Simulation summary

Q: What does HSE06 with spin-orbit coupling give for ZrTaSb [Pnma]?
A: The Eg(HSE06) − Eg(HSE06+SOC) is 0.00 eV.

Q: What does derived from r2SCAN and from the RPA on formation and cohesion (on r2SCAN's orbitals) give for Pd₆Au₅Ge [Immm]?
A: The absolute difference between the RPA and DFT formation energies is 0.001 eV atom⁻¹.

Q: What does r2SCAN give for hexagonal pentatitanium trisilicide?
A: The magnetization M is 0.00 μB/atom.

Task: estimate the r2SCAN result for Cu₃Mn₃S₈ [R3̄m].
Answer: mass density 4.30 g/cm3, energy above the convex hull of competing phases 23 meV/atom, cohesive energy per atom 3.85 eV atom⁻¹ and D(EF) 0.33 per eV per atom

Q: What does r2SCAN give for LaBi₂O₄Cl [P2₁/c]?
A: The formation energy from the elements is -2.17 eV atom⁻¹.

Task: estimate the r2SCAN+rVV10 result for CaPdBi2 [P4/nmm].
Answer: volume per atom 25.7 Å³ per atom

Task: estimate the r2SCAN+rVV10 result for SrCl₂F₈ [I422].
Answer: magnetization M 0.00 μB/atom

Q: What does PBEsol+DMFT at 600 K with a fixed double counting, paramagnetic give for V₈Co [I4/mmm]?
A: The DMFT spectral gap in the paramagnetic state is 0.0 eV, the DMFT mass enhancement is 1.27, the DMFT-calculated electronic heat capacity coefficient per f.u. is 33.2 mJ/(mol K²), the maximum DMFT instantaneous local moment √⟨m_z²⟩ is 1.89 μ_B and the largest long-lived local moment along one axis in paramagnetic DMFT is 0.23 μ_B.